DFT results

[r²SCAN+rVV10] free-standing (010) slab of polar orthorhombic (Pca21) Hf0.5Zr0.5O2 with 6 cation layers, polar axis c, Hf and Zr in alternate planes, with 2 × (O added as a peroxide) on each face per 27 Å² cell (remark: the same calculation in HSE06 missed its lab check; the k-mesh can miss a band edge): IE from the bulk valence band edge (two-face mean) = 9.41 eV
[one-shot HSE06 on r²SCAN+rVV10 orbitals and geometries] a free-standing (101) film of 8 cation layers cut from non-polar orthorhombic (Pbcn) ZrO2, indexed on a 5.0 × 5.6 × 5.2 Å cell, with 2 H2O taken up on each face per 41 Å² cell (remark: not checked against measurements; the Pbcn crystal isn't quite a minimum; it may have no barrier to the lower form; sensitive to the arrangement of H; only metastable; the k-mesh can miss a band edge): mean ionization potential (IP) of the top and bottom surfaces = 7.65 eV, electron affinity referenced to the mean vacuum level of the two surfaces = 1.73 eV, calculated bandgap energy (counting any surface states) = 5.92 eV
[r²SCAN+rVV10] m-HfO2 (001) slab in vacuum (P21/c, 6 cation layers), at -3% biaxial strain, bare (remark: the same calculation in HSE06 missed its lab check; the k-mesh can miss a band edge): IE from the bulk valence band edge (two-face mean) = 8.09 eV
[r²SCAN+rVV10] (001)-cut slab of alpha-PbO2-type SnO2 (Pbcn) with 5 cationic layers and vacuum on both sides, indexed on a 4.7 × 5.7 × 5.2 Å cell, bare (remark: the same calculation in HSE06 missed its lab check; the k-mesh can miss a band edge): IE from the bulk valence band edge (two-face mean) = 8.24 eV
[one-shot HSE06 on r²SCAN+rVV10 orbitals and geometries] free-standing (001) slab of polar orthorhombic (Pca21) HfO2 with 6 cation layers, polar axis c, 1×2 cell, with 2 × (OH⁻ added on the positive face and H⁺ added on the negative face), doped with 1 Ti for Hf per 52 Å² cell, dopants in the outermost cation layer at the polarization's negative face (remark: not checked against measurements; sensitive to the arrangement of H; the k-mesh can miss a band edge): surface ionization energy at the positive end of the polarization = 7.64 eV, VBM depth below the vacuum level of the negative polar face = 6.58 eV, E_vac − E_CBM at the positive polar face = 2.36 eV, χ (P⁻ surface) = 1.30 eV, calculated bandgap energy (counting any surface states) = 5.28 eV
[HSE06 on r²SCAN+rVV10 geometries] a free-standing (112) film of 6 cation layers cut from anatase (I41/amd) TiO2, with 1 × (O replaced by NH) on each face per 29 Å² cell (remark: this method missed its lab check; sensitive to the arrangement of H; the k-mesh can miss a band edge): IE from the bulk valence band edge (two-face mean) = 7.95 eV
[HSE06 on r²SCAN+rVV10 geometries] free-standing (110) film of 8 cation layers cut from zinc blende (F-43m) AlN, indexed on a 4.4 × 4.4 × 4.4 Å cell, bare (remark: not checked against measurements; the k-mesh can miss a band edge): mean ionization potential (IP) of the top and bottom surfaces = 6.38 eV, electron affinity referenced to the mean vacuum level of the two surfaces = 2.40 eV, calculated bandgap energy (counting any surface states) = 3.98 eV
[one-shot HSE06 on r²SCAN+rVV10 orbitals and geometries] a free-standing (101) film of 6 cation layers cut from tetragonal (P42/nmc) Hf0.5Zr0.5O2, indexed on a 3.6 × 3.6 × 5.2 Å cell, Hf and Zr in alternate planes, bare, doped with 1 Si for Hf per 45 Å² cell, dopants in the outermost cation layer (remark: not checked against measurements; the doped film is only metastable; the k-mesh can miss a band edge): IE (dopant-side face) = 8.23 eV, ionization energy (IE) on the side opposite the dopants = 7.37 eV, electron affinity χ on the dopant side = 3.19 eV, electron affinity of the far surface = 2.33 eV, calculated bandgap energy (counting any surface states) = 5.04 eV
[one-shot HSE06 on r²SCAN+rVV10 orbitals and geometries] wurtzite ZnO (0001) slab model (space group P63mc, 3 cation layers, no substrate), 2×2 cell, with 1 × (O²⁻ added on the positive face and O²⁻ taken off on the negative face) per 36 Å² cell (remark: this method missed its lab check; the k-mesh can miss a band edge): IP (bulk VBM, P⁺ surface) = 7.74 eV, IP (bulk VBM, P⁻ surface) = 7.89 eV
[one-shot HSE06 on r²SCAN+rVV10 orbitals and geometries] freestanding (110)-oriented rutile GeO2 (P42/mnm) film 4 cation layers thick, 2×1 cell, with 1 NH3 taken up on each face per 36 Å² cell (remark: not checked against measurements; sensitive to the arrangement of H; the k-mesh can miss a band edge): mean ionization potential (IP) of the top and bottom surfaces = 6.71 eV, electron affinity referenced to the mean vacuum level of the two surfaces = 2.94 eV, calculated bandgap energy (counting any surface states) = 3.77 eV